Calculated properties

| Formula | Space group | Case | Method | Remark | Result |
|---|---|---|---|---|---|
| diamond cubic Si | Fd-3m | Se on Si's site, charge +1, 1 unpaired electron, no free-carrier scattering | PBEsol (partly with r²SCAN force constants) + T-matrix and Boltzmann transport | the same calculation in r2SCAN missed its lab check on dopants that give free carriers; leaves out scattering by the defect's spin or reorientation; from a small supercell, whose images affect the defect strongly | lattice thermal conductivity at 300 K (1e17 defects/cm³) 131 W/(m K); lattice thermal conductivity at 300 K (1e18 defects/cm³) 128 W/(m K); lattice thermal conductivity at 300 K (1e19 defects/cm³) 110 W/(m K); lattice thermal conductivity at 300 K (1e20 defects/cm³) 65.6 W/(m K) |
| gaseous Sb(CF3)3 | - | name: tris(trifluoromethyl)antimony | binary-encounter-Bethe (BEB) theory on Hartree-Fock orbitals with an ωB97M-V threshold | not checked against measurements | total electron-impact ionization cross section at 12 eV 0.148 Å²; total electron-impact ionization cross section at 15 eV 0.633 Å²; total electron-impact ionization cross section at 20 eV 1.79 Å²; total electron-impact ionization cross section at 30 eV 6.08 Å²; total electron-impact ionization cross section at 50 eV 11.5 Å²; total electron-impact ionization cross section at 70 eV 13.9 Å² |
| LuZn2 | Imma | r2SCAN-optimized geometry with lattice parameters a < b < c | r²SCAN + Boltzmann transport with a constant mean free path | this method missed its lab check; the bands' parts of the mean Hall coefficient nearly cancel, so unequal scattering could change even its sign | ordinary weak-field Hall coefficient at 295 K (negative if electron-like) (field along a) -2.19 ×10⁻¹⁰ m³/C; ordinary weak-field Hall coefficient at 295 K (negative if electron-like) (field along b) 3.49 ×10⁻¹⁰ m³/C; ordinary weak-field Hall coefficient at 295 K (negative if electron-like) (field along c) 1.67 ×10⁻¹⁰ m³/C; ordinary weak-field Hall coefficient at 295 K (negative if electron-like) (averaged over directions) 0.990 ×10⁻¹⁰ m³/C |
| the reaction CH2C(CH)CH2* → CH2C(C)CH2* + H* on Mo/N-terminated β-Mo2N(001) | - | - | r²SCAN+rVV10//rev-vdW-DF2 | the same calculation in rev-vdW-DF2 missed its lab check; the program warned about an electronic state | activation barrier from the adsorbed reactant 0.20 eV |
| the gas-phase dissociative electron attachment e⁻ + HfH2Cl2 → HfH2Cl + Cl⁻ | - | - | ωB97M-V//ωB97X-D3(BJ) | not checked against measurements | thermochemical threshold energy at 0 K 1.95 eV |
| diamond-cubic germanium | Fd-3m | K_Ge center | HSE06 | an unsure finite-size correction; a charge may not be stable; not converged with the cell's size; unreliable, as a larger cell changes the relaxation energy greatly; this method missed its lab check on levels | mean phonon energy (hole capture at charge -2) 17 meV |
| monoclinic-phase HfO2(-111) without adsorbates | - | one impact of a neutral 50 eV Ar atom, incident along the normal, aimed at a point 0.1 Å from the highest Hf atom, on a line that passes 1.69 Å from O at the top and 0.10 Å from Hf 0.9 Å below the top, slab at 0 K | r²SCAN molecular dynamics | not checked against measurements; the pseudopotentials make the closest collision's repulsion too high; one trajectory, not a mean | kinetic energy of the reflected Ar 21.73 eV; share of its energy that the reflected Ar keeps 43.5 %; exit angle of the reflected Ar (from the normal) 9 degrees; scattering angle of the reflected Ar (from its incident direction) 171 degrees |
| amorphous In-Ga-Zn oxide (In:Ga:Zn = 1:1:2) | - | Zn atom (bonded to 4 O at 1.89 to 2.44 Å), defect-free, quenched sample 5 | HSE06 on r²SCAN geometries | such values missed their lab check; a learned potential made the glass | quadrupole coupling C_Q of ⁶⁷Zn 43.4 MHz |
| amorphous silicon oxycarbide with 9% C and no H (modelled as Si42C10O64) | - | reaction Si-C + H2O → Si-OH + H-C of one molecule with one Si-C bond, at one 1.94 Å bond picked for a low transition state, with the attacked Si bonded to 3 O and 1 C, and the leaving C to 4 Si at angles of 106°, 110° and 114° to the bond, at the transition state | r²SCAN+rVV10 | the glass is a bond-switching model | Bader charge of the attacked Si 3.22 e; Bader charge of the leaving C -2.73 e; Bader charge of the molecule's O -1.42 e; Bader charge of the transferred H 0.67 e |
| CH3OH* on Ru(10-15) | - | - | rev-vdW-DF2 | - | shortest bond from adsorbate O to surface Ru 2.20 Å; C-H bond length within the adsorbate 1.10 Å; C-O bond length within the adsorbate 1.45 Å; O-H bond length within the adsorbate 0.99 Å |
| ScAl7N8 | Cm | La_Sc center, atomically ordered alloy | DD-RSH-CAM | - | emission width at 300 K (electron capture at charge +1) 0.61 eV |
| antipolar orthorhombic (Pbca) ZrO2 with Ce on 12.5% of the cation sites, with the dopants filling adjacent cation planes in turn, normal to the polar phase's c axis | - | stress-free, Zr28Ce4O64 cell | LDA | not checked against measurements | energy relative to the polar Pca21 phase -9.1 meV per formula unit |
| gas-phase dissociation SiH3OO⁻ (rearranged) → SiH3O + O⁻ | - | parent molecule: silylperoxyl radical | ωB97M-V//ωB97X-D3(BJ) | not checked against measurements | dissociation energy at 0 K 3.81 eV |
| substrate-free film of 6 cation layers cut parallel to (0001) from a wurtzite-type AlN crystal (P63mc) | - | 2×2 slab, Cl⁻ on the positive side and H⁺ on the negative side, each at a coverage of 4 per 33 Å² | r²SCAN+rVV10 | not checked against measurements | mean bond length of NH bound to 3 cations (at the polarization's negative face) 1.90 Å; mean Bader charge of NH bound to 3 cations (at the polarization's negative face) -1.73 e |
| amorphous InGaZnO4 (cooled at 3 K/ps) | - | O atom (bonded to 1 In and 2 Ga; 3.22 Å from the defect) at an O vacancy (charge 0; the missing O was bonded to 2 In and 1 Zn; nearest metals Zn at 1.6 Å, In at 1.9 Å, In at 1.9 Å, Ga at 3.3 Å and Zn at 3.6 Å) | HSE06 on r²SCAN geometries | such values missed their lab check; a learned potential made the glass | quadrupole coupling C_Q of ¹⁷O 5.55 MHz |
| dissociation of adsorbed Mo(OH)Cl4 into adsorbed MoOCl4 and H on Mo(110) | - | - | optB88-vdW//rev-vdW-DF2 | this method puts whole depositions too far uphill | reaction energy (each species adsorbed separately) -0.94 eV |